Zr3Ta8C7 (P-3m1, no. 164)
functional: r²SCAN
ρ: 12.29 g/cm³
ΔE vs. competing phases: -4 meV/atom
cohesive energy of the solid: 8.25 eV/atom
total DOS at the Fermi energy: 0.19 per eV per atom

Al4Sb3As (P-43m, no. 215)
functional: r2SCAN+rVV10
ρ: 4.14 g/cm³
ΔE vs. competing phases: 25 meV/atom
cohesive energy of the solid: 3.61 eV/atom

Li4Sr3Mg2Sb2S4 (P-3m1)
functional: r2SCAN+rVV10
ρ: 3.30 g/cm³
ΔE vs. competing phases: 72 meV/atom
cohesive energy of the solid: 3.76 eV/atom

CaCu3Zn3N (I4/mmm, no. 139)
functional: r²SCAN
ρ: 6.56 g/cm³
ΔE vs. competing phases: 77 meV/atom
cohesive energy of the solid: 3.14 eV/atom
total DOS at the Fermi energy: 0.19 per eV per atom

Pd4Cu5Au11 (C2/m, no. 12)
functional: r²SCAN
ρ: 15.47 g/cm³
ΔE vs. competing phases: 32 meV/atom
cohesive energy of the solid: 3.72 eV/atom
total DOS at the Fermi energy: 0.35 per eV per atom

SrSi4O9 (P321)
functional: r²SCAN
ρ: 3.62 g/cm³
ΔE vs. competing phases: 49 meV/atom
cohesive energy of the solid: 6.35 eV/atom

copper magnesium tin selenide (I-4, no. 82)
functional: r²SCAN
ρ: 5.07 g/cm³
ΔE vs. competing phases: 21 meV/atom
cohesive energy of the solid: 3.47 eV/atom
expt.: Cu2MgSnSe4 (tetragonal, I-42m): density = 5.197 g/cm³ (polycrystal, calculated from X-ray cell)

RhZnSb (F-43m)
functional: r²SCAN
ρ: 8.59 g/cm³
ΔE vs. competing phases: 108 meV/atom
cohesive energy of the solid: 3.51 eV/atom
total DOS at the Fermi energy: 0.49 per eV per atom